* Hf2NiAl3 [R-3m]: HSE06 E_form -0.56 eV/atom
* CsRbPdC₂ [P3m1, #156]: PBEsol E_form 0.07 eV/atom
* PbMn₂F₆ [P-31m, #162], antiferromagnetic order between adjacent (11-20) planes: optB88-vdW+U+SOC max. atomic spin moment ms 4.701 μB, highest atom-resolved orbital moment mL in absolute value 0.002 μB
* PbLiSeF [P4/nmm]: r2SCAN-L electron effective mass 0.33 m_0